Calculated properties

[r²SCAN] amorphous Ga-Zn mixed oxide with a molar Ga-to-Zn ratio of 1:1, H atom (neighbours Ga at 1.66 Å (which has 3 O), Ga at 1.83 Å (3 O); nearest O at 2.61 and 2.65 Å) at an O vacancy holding one H (charge 0; as H on metal; the missing O was bonded to 3 Ga; nearest metals Ga at 1.6 Å, Ga at 2.0 Å, Ga at 2.1 Å, Zn at 3.2 Å and Zn at 3.3 Å) (remark: a learned potential made the glass; it may ionize in a larger cell; this form is never the stable one in HSE06): s-like net spin within the atom's PAW radius = 0.030 electrons
[CCSD(T)//ωB97X-D3(BJ)] gaseous CuCl(NMe3), name: chloro(trimethylamine)copper (remark: not checked against measurements; the ion is at best metastable; a dipole-bound anion wouldn't show in this basis): adiabatic EA with the anion optimized to a complex of weakly interacting fragments = -0.62 eV
[harmonic transition-state theory on optB88-vdW//rev-vdW-DF2] elementary step (CH3C5H4)* + O* → cyclo[C(CH2)CHCHCHCH]* + OH* on the Ir(100) surface (remark: the same calculation in rev-vdW-DF2 missed its lab check on barriers; the barrier may be too low, as DFT didn't follow the whole path): log10 of the forward rate coefficient in s⁻¹ per surface site at 200 °C, for unit coverages of the reactants = 6.0, log10 of the forward rate coefficient in s⁻¹ per surface site at 300 °C, for unit coverages of the reactants = 7.0, log10 of the forward rate coefficient in s⁻¹ per surface site at 400 °C, for unit coverages of the reactants = 7.8, base-10 logarithm of the per-site reverse rate constant in s⁻¹ at 300 °C and unit coverages = 4.0
[PBEsol on r²SCAN geometries] amorphous La2Si2O7 with one added Ni atom, mean of per-cell minimum-energy sites (remark: not checked against measurements; a learned potential made the glass): (+1/0) charge transition level above the VBM = 2.33 eV, (0/-1) charge transition level above the VBM = 4.08 eV
[HSE06 on r²SCAN geometries] InGaZnO4 in a low-density amorphous state at 5.24 g/cm³, O atom (bonded to 2 Ga and 1 Zn; 3.33 Å from the defect) at an O vacancy with one H 2.3 Å away (charge +1; as H on metal; the missing O was bonded to 1 In, 1 Ga and 1 Zn; the metals nearest to the vacant site are In at 2.1 Å, Zn at 2.4 Å, Ga at 3.3 Å, In at 3.5 Å and Zn at 3.7 Å) (remark: such values missed their lab check; a learned potential made the glass; includes a lasting rearrangement of the glass): ¹⁷O NMR quadrupolar coupling parameter C_Q = 5.39 MHz
[r²SCAN+rVV10] Ce-doped wurtzite ZnO with Ce on 2.08% of cation sites and charge-compensating vacancies on 2.08% of cation sites, cell and ions relaxed to zero stress, single Zn46CeO48 SQS cell: average Z*_Born(Zn) for directions perpendicular to c = 2.08 e, mean Z*zz of Zn (z ∥ c) = 2.14 e, average Z*_Born(Ce) for directions perpendicular to c = 5.11 e, mean Z*zz of Ce (z ∥ c) = 5.36 e, average Z*_Born(O) for directions perpendicular to c = -2.10 e, mean Z*zz of O (z ∥ c) = -2.17 e
[HSE] Si vacancy with added 3 H near the interface of SiO2 on the polar faces of 4H-SiC, d = 0.7 Å into 4H-SiC, interface 1: SiO2/Si-face 4H-SiC(0001) (remark: one site in one model; the passivant doesn't stay bonded at the defect; the defect moves or rebonds away from this site; its rebonding leaves an atom further out short of a bond; its depth differs with its charge): net spin magnetic moment in charge state +4 = 1 Bohr magnetons, Hirshfeld spin on the main spin-bearing atom, C, q = +4 = 0.55 Bohr magnetons
[harmonic transition-state theory on r²SCAN+rVV10//rev-vdW-DF2] MoOCl4(ads) → MoCl4(ads) + O(ads) on MoSi2(112) (tetragonal, Si termination, Cl precoverage 6.5 nm⁻²), slab cell with a surface area of 1.24 nm² (remark: the same calculation in rev-vdW-DF2 missed its lab check on clean surfaces' barriers; the surface itself rearranges; the layer rearranges into a higher form than its reference, and a lower one may exist; may include a further rebuilding of the surface; the barrier may be far too high, as the top wasn't joined to the reactant; any barrier to entering the layer is left out; no saddle, as the path falls straight to the products; may be too fast, as any rise to the separated fragments isn't counted): base-10 logarithm of the reaction probability per incident gas molecule at 300 °C, if not blocked by the layer = 0.0
[PBEsol on HSE06 geometries] wurtzite AlN (space group P63mc), Ge on Al's site next to a vacancy of Al, charge 0, spin 1, about C1 symmetry, nucleus: Al with 4 N at 1.87 to 1.92 Å, 4.59 Å from the atom with the most spin: ²⁷Al nuclear quadrupole coupling constant (NQCC) = 5.93 MHz, N↑ − N↓ in the atom's Voronoi cell = -0.001 electrons
[PBE0-D3(BJ)/SMD//B3LYP-D4] the aqueous cleavage of the Zn-O bond of Zn(OH)(H2O)2-OZn(OH)(H2O)2 (a cluster model of an oxide of In, Ga, Zn or Sn, such as IGZO or ITO) by acid hydrolysis with H3O⁺, 3 further explicit waters, etchant at 1 mol/L, hydrolysis (remark: this method missed its lab check; the change with temperature is unreliable; the metal has fewer neighbors than in many solids, so may react far more easily than its film; the metal may hold too few waters; ωB97M-V's barriers on metals are below measured ones; forms with a further bridge, which can be much lower, were left out): log10 of the Eyring rate constant per bond (s⁻¹) at 80 °C and 1 M etchant = 7.4, log10 of the Eyring rate constant per bond (s⁻¹) at 160 °C and 1 M etchant = 8.4
[HSE] monoclinic HfO2, S-Y pair (S_O–Y_Hf), most stable configuration of each charge state (remark: not checked against measurements): (+1/-1) charge transition level above the VBM = 2.33 eV, shift per unit pressure of the (+1/-1) defect level measured from the valence band edge, ET − EV = -19 meV/GPa, pressure coefficient of EC − ε(+1/-1) = 19 meV/GPa
[r²SCAN+rVV10] perovskite-phase SrZrO3 with 1 bismuth and 1 sodium co-substituted for strontium in every 8 formula units, most favorable arrangement found, P1 symmetry, no external stress (remark: not checked against measurements; functionals give different space groups): proportion of the valence band edge derived from oxygen states = 0.85, proportion of the valence band edge derived from bismuth states = 0.12, proportion of the conduction band edge derived from zirconium states = 0.83, proportion of the conduction band edge derived from strontium states = 0.09, proportion of the conduction band edge derived from oxygen states = 0.07
[HISS] ordinary Si-O bond near the interface of SiO2 with Si(001), 0.5 Å into the Si from interface 1, total charge 0, reaction: Si-O + H2 → Si-H + H-O (remark: one path at one site in one model; not checked against measurements): energy barrier from the initial state to the transition state = 2.25 eV, back-reaction barrier, Eb,rev = 1.21 eV, reaction energy = 1.04 eV
[HSE] diamond cubic Si, In-Fe pair (In_Si–Fe_i), most stable configuration of each charge state: ΔV_rel (q = +1, EF = EV) = 18.4 Å3, relaxation volume in charge state +1 with the Fermi level at the conduction band minimum = 15.5 Å3, (dE_f/dε_∥)_min over orientations, (001) biaxial strain, tension positive, q = +1, EF = E_VBM = -154 meV/%, max. slope of formation energy vs. (001) biaxial tensile strain across orientational variants of the defect, q = +1, EF = VBM = -116 meV/%, strain derivative of the defect formation energy for uniaxial stress along [110] (tensile strain positive), charge state +1, EF at the VBM, minimum over defect orientations = -80 meV/%, max. dE_f/dε over orientations (uniaxial stress ∥ [110], tensile ε > 0, q = +1, EF = E_VBM) = -29 meV/%
[HSE] O vacancy near the interfaces of Hf0.5Zr0.5O2 over SiO2 on Si(001), 2.2 Å deep in a-SiO2 on the lower Si(001) face, interface 4, 2 Si neighbours (remark: one site in one model; a nearby site is lower; a lower state of another sort isn't counted; this method missed its lab check): spacing of the (q/q−1) and (q+1/q) charge transition levels, U_eff = ε(q/q−1) − ε(q+1/q), at q = +1 = 0.29 eV
[r²SCAN] HfZrO4 (space group Pc), Ga-Ta pair (Ga_Hf–Ta_Hf), polar o-phase, (001) planes stacked Hf/Zr/Hf/Zr, q = -2: net atomic charge from Bader analysis for one O atom 1.3 Å from the center of the defect = -1.28 e, net atomic charge from Bader analysis for one O atom 1.6 Å from the center of the defect = -1.26 e, net atomic charge from Bader analysis for one O atom 2.3 Å from the center of the defect = -1.31 e, net atomic charge from Bader analysis for one O atom 2.7 Å from the center of the defect = -1.32 e, net atomic charge from Bader analysis for one Zr atom 2.8 Å from the center of the defect = 2.64 e, mean QTAIM charge q(O) of 2 atoms 2.9 Å from the centre of the defect = -1.32 e